Computed values

monoclinic Ru<sub>2</sub>Co<sub>2</sub>Ni (space group No. 10) by GGA-PBEsol → average distance from Co to its 12 nearest neighbors 2.531 Å, average distance from Ni to its 12 nearest neighbors 2.549 Å
CrCo2Ni2 (space group C2/m) by r²SCAN (remark: doubtful) → average distance from Co to its 12 nearest neighbors 2.495 Å, average distance from Ni to its 12 nearest neighbors 2.498 Å